Relaxed structures from a DFT study of Pt(MeCp)Me3 adsorbed on β-Si3N4(0001) with 6.0 OH and 6.0 NH per nm²

They can include metastable forms and reference structures, such as a clean host or a free molecule. Learned potentials proposed many of the starting structures, and made any amorphous part.

A slab (C9H52N60O9PtSi45), relaxed in r2SCAN+rVV10 with the first 60 atoms held:
176
Lattice="13.1581 0 0 -6.5791 11.3953 0 0 0 29" pbc="T T F"
H 10.907 0.976 5
H 6.859 1.361 5
H 1.971 1.461 5
H 4.328 4.775 5
H 0.28 5.159 5
H 8.55 5.26 5
H -2.251 8.573 5
H 6.859 8.957 5
H 1.971 9.058 5
H 4.546 1.866 5.36
H -0.657 2.727 5.36
H 9.268 3.005 5.359
H -2.033 5.664 5.36
H 5.922 6.525 5.36
H 2.689 6.803 5.359
H 4.546 9.463 5.36
H -0.657 10.323 5.36
H -3.89 10.602 5.359
N 8.772 0 6.197
Si 10.487 0.212 6.197
Si 7.731 1.379 6.197
Si 1.52 2.207 6.197
N -0.203 2.392 6.197
N 4.609 2.426 6.197
N 8.752 2.779 6.197
N 2.193 3.798 6.197
Si 3.908 4.011 6.197
Si 1.152 5.177 6.197
Si 8.099 6.006 6.197
N -1.97 6.225 6.197
N 6.376 6.191 6.197
N 2.173 6.577 6.197
N -4.386 7.597 6.197
Si -2.672 7.809 6.197
Si 7.731 8.975 6.197
Si 1.52 9.804 6.197
N -0.203 9.989 6.197
N 4.609 10.023 6.197
N -4.406 10.375 6.197
N 4.386 0 7.649
N 10.985 1.02 7.649
N 1.97 1.372 7.649
N 6.782 1.406 7.649
Si 5.059 1.591 7.649
Si -1.152 2.42 7.649
Si 9.251 3.586 7.649
N -2.193 3.799 7.649
N 4.406 4.818 7.649
N 0.203 5.205 7.649
N 8.549 5.171 7.649
Si -1.52 5.389 7.649
Si 5.427 6.218 7.649
Si 2.672 7.384 7.649
N 4.386 7.597 7.649
N -2.173 8.617 7.649
N 1.97 8.969 7.649
N 6.782 9.003 7.649
Si 5.059 9.188 7.649
Si -1.152 10.017 7.649
Si -3.908 11.183 7.649
N 8.772 0 9.12
Si 10.493 0.197 9.098
Si 7.741 1.391 9.098
Si 1.504 2.209 9.097
N -0.222 2.397 9.101
N 4.614 2.41 9.1
N 8.766 2.792 9.101
N 2.191 3.798 9.114
Si 3.911 3.997 9.098
Si 1.16 5.189 9.097
Si 8.083 6.008 9.099
N -1.967 6.207 9.099
N 6.357 6.193 9.101
N 2.186 6.59 9.1
N -4.386 7.598 9.121
Si -2.666 7.796 9.099
Si 7.74 8.988 9.098
Si 1.505 9.805 9.098
N -0.22 9.993 9.1
N 4.613 10.004 9.101
N -4.391 10.387 9.098
N 10.994 0.993 10.55
N 1.943 1.373 10.545
N 4.407 4.794 10.549
N 0.218 5.229 10.547
N 8.528 5.179 10.55
N 6.8 9.028 10.55
N 6.801 1.43 10.55
Si 5.081 1.59 10.563
Si -1.166 2.404 10.564
Si 9.244 3.607 10.564
Si -1.502 5.387 10.563
Si 5.415 6.199 10.568
Si 2.666 7.401 10.565
N -2.162 8.591 10.551
N 1.943 8.972 10.551
Si 5.08 9.18 10.564
Si -1.164 10.002 10.564
Si -3.909 11.201 10.559
N 4.39 0.002 10.661
N -2.193 3.798 10.664
N 4.386 7.595 10.663
Si 10.469 0.221 12.017
Si 7.733 1.361 12.017
Si 1.534 2.213 12.011
N -0.17 2.411 11.971
N 4.575 2.447 11.973
N 8.758 2.735 11.97
Si 3.887 4.019 12.013
Si 1.152 5.155 12.011
Si 8.111 6.017 12.018
N -2.011 6.243 11.971
N 6.416 6.202 11.959
N 2.176 6.533 11.973
Si -2.689 7.82 12.019
Si 7.733 8.961 12.016
Si 1.537 9.815 12.016
N -0.167 10.016 11.971
N 4.567 10.039 11.969
N -4.389 10.328 11.961
N 8.772 0 12.145
N 2.186 3.793 12.121
N -4.387 7.599 12.154
H 4.104 1.827 12.633
H 9.527 2.647 12.635
H -0.473 3.125 12.634
H -2.481 5.622 12.631
H 2.945 6.441 12.64
H 4.102 9.415 12.628
H -3.624 10.242 12.628
H -0.472 10.729 12.633
H 6.049 6.795 12.701
H 6.021 1.957 13.241
H -0.556 5.752 13.244
H 1.882 8.035 13.249
H 6.031 9.605 13.22
H 1.872 0.442 13.256
O 10.925 1.086 13.323
O 6.752 1.322 13.321
O 2.065 1.391 13.317
H 11.843 1.393 13.255
H 8.442 4.245 13.259
O 4.249 4.874 13.344
O 0.172 5.113 13.318
O 8.644 5.192 13.325
O -2.228 8.686 13.323
H -1.311 8.995 13.25
O 2.063 8.987 13.323
O 6.764 8.976 13.325
H 5.162 5.097 13.557
H 4.532 8.272 14.802
H 6.977 7.1 14.991
H 1.815 6.121 15.249
C 4.755 7.325 15.272
C 6.048 6.699 15.365
H 2.094 7.775 15.824
C 3.805 6.492 15.919
C 2.337 6.726 15.999
C 5.88 5.488 16.081
H 6.67 4.8 16.344
C 4.505 5.359 16.439
H 4.053 4.526 16.956
H 1.94 6.439 16.974
H 7.11 9.151 17.138
Pt 5.357 7.25 17.524
H 5.521 9.871 17.51
C 6.235 9.093 17.788
H 3.186 8.412 18.377
H 6.546 9.247 18.82
H 7.544 6.739 18.877
C 3.985 7.891 18.91
C 6.487 6.661 19.136
H 6.241 5.622 19.365
H 3.576 7.024 19.432
H 4.428 8.57 19.638
H 6.289 7.275 20.014

A slab (C9H52N60O9PtSi45), relaxed in r2SCAN+rVV10 with the first 60 atoms held:
176
Lattice="13.1581 0 0 -6.5791 11.3953 0 0 0 29" pbc="T T F"
H 10.907 0.976 5
H 6.859 1.361 5
H 1.971 1.461 5
H 4.328 4.775 5
H 0.28 5.159 5
H 8.55 5.26 5
H -2.251 8.573 5
H 6.859 8.957 5
H 1.971 9.058 5
H 4.546 1.866 5.36
H -0.657 2.727 5.36
H 9.268 3.005 5.359
H -2.033 5.664 5.36
H 5.922 6.525 5.36
H 2.689 6.803 5.359
H 4.546 9.463 5.36
H -0.657 10.323 5.36
H -3.89 10.602 5.359
N 8.772 0 6.197
Si 10.487 0.212 6.197
Si 7.731 1.379 6.197
Si 1.52 2.207 6.197
N -0.203 2.392 6.197
N 4.609 2.426 6.197
N 8.752 2.779 6.197
N 2.193 3.798 6.197
Si 3.908 4.011 6.197
Si 1.152 5.177 6.197
Si 8.099 6.006 6.197
N -1.97 6.225 6.197
N 6.376 6.191 6.197
N 2.173 6.577 6.197
N -4.386 7.597 6.197
Si -2.672 7.809 6.197
Si 7.731 8.975 6.197
Si 1.52 9.804 6.197
N -0.203 9.989 6.197
N 4.609 10.023 6.197
N -4.406 10.375 6.197
N 4.386 0 7.649
N 10.985 1.02 7.649
N 1.97 1.372 7.649
N 6.782 1.406 7.649
Si 5.059 1.591 7.649
Si -1.152 2.42 7.649
Si 9.251 3.586 7.649
N -2.193 3.799 7.649
N 4.406 4.818 7.649
N 0.203 5.205 7.649
N 8.549 5.171 7.649
Si -1.52 5.389 7.649
Si 5.427 6.218 7.649
Si 2.672 7.384 7.649
N 4.386 7.597 7.649
N -2.173 8.617 7.649
N 1.97 8.969 7.649
N 6.782 9.003 7.649
Si 5.059 9.188 7.649
Si -1.152 10.017 7.649
Si -3.908 11.183 7.649
N 8.772 0 9.12
Si 10.492 0.197 9.098
Si 7.739 1.391 9.098
Si 1.507 2.211 9.098
N -0.22 2.396 9.1
N 4.614 2.409 9.101
N 8.765 2.791 9.1
N 2.194 3.8 9.115
Si 3.914 3.997 9.097
Si 1.161 5.19 9.097
Si 8.084 6.008 9.099
N -1.968 6.206 9.098
N 6.359 6.196 9.1
N 2.187 6.591 9.1
N -4.385 7.597 9.121
Si -2.665 7.795 9.098
Si 7.74 8.988 9.099
Si 1.503 9.807 9.098
N -0.222 9.995 9.101
N 4.614 10.005 9.101
N -4.395 10.39 9.101
N 10.995 0.992 10.55
N 1.948 1.383 10.55
N 4.419 4.793 10.547
N 0.218 5.228 10.545
N -2.161 8.589 10.549
N 1.942 8.974 10.549
N 6.799 1.428 10.55
Si 5.077 1.587 10.566
Si -1.164 2.402 10.563
Si 9.244 3.604 10.564
N 8.521 5.174 10.551
Si -1.503 5.382 10.559
Si 5.416 6.204 10.563
Si 2.665 7.405 10.564
N 6.8 9.017 10.55
Si 5.081 9.183 10.565
Si -1.168 10.002 10.564
Si -3.918 11.204 10.568
N 4.384 0.001 10.663
N 10.965 3.794 10.661
N 4.386 7.597 10.664
Si 10.471 0.22 12.017
Si 7.732 1.359 12.015
Si 1.536 2.221 12.014
N -0.169 2.412 11.973
N 4.569 2.445 11.974
N 8.757 2.733 11.971
Si 3.888 4.021 12.011
Si 1.15 5.162 12.011
Si 8.117 6.016 12.019
N -2.019 6.234 11.961
N 6.412 6.217 11.972
N 2.173 6.539 11.97
Si -2.685 7.815 12.015
Si 7.735 8.96 12.018
Si 1.536 9.815 12.016
N -0.168 10.017 11.969
N 4.57 10.04 11.971
N -4.415 10.335 11.96
N 8.773 0 12.144
N 2.192 3.807 12.121
N -4.384 7.597 12.153
H 4.106 1.826 12.641
H 9.527 2.641 12.633
H -0.471 3.129 12.633
H -2.476 5.614 12.629
H 2.942 6.444 12.634
H 6.109 6.934 12.631
H 4.109 9.419 12.636
H -0.475 10.733 12.627
H -3.714 10.353 12.699
H 11.842 1.404 13.242
H 6.017 1.948 13.247
H 5.259 5.204 13.242
H -1.277 8.965 13.222
O 10.927 1.089 13.321
O 6.752 1.317 13.321
O 2.093 1.481 13.347
H 8.445 4.235 13.251
O 4.342 4.892 13.317
O 0.172 5.113 13.317
O 8.637 5.184 13.323
H -0.553 5.756 13.257
H 1.865 8.039 13.255
O -2.189 8.647 13.324
O 6.755 8.911 13.326
O 2.058 8.988 13.323
H 6.036 9.559 13.263
H 1.839 0.575 13.554
H -1.643 10.992 14.725
H -3.858 9.439 14.994
H 4.456 2.999 15.215
C -2.556 11.258 15.236
C -3.736 10.444 15.368
H 5.754 1.94 15.79
C 3.79 1.095 15.906
C 4.725 2.253 15.969
C -4.678 11.177 16.129
H -5.656 10.828 16.424
C 2.484 1.04 16.477
H 4.68 2.747 16.94
H 2.004 1.838 17.022
H -2.305 8.206 17.174
H -0.777 9.12 17.279
Pt -2.824 10.749 17.493
C -1.772 8.993 17.71
H 5.99 0.527 18.136
C 5.162 0.165 18.748
H -1.675 8.709 18.757
H -4.338 9.24 19.017
C -3.805 10.173 19.206
H 4.713 0.998 19.292
H -1.038 10.831 19.463
H -4.518 10.955 19.471
H -3.114 10.025 20.035
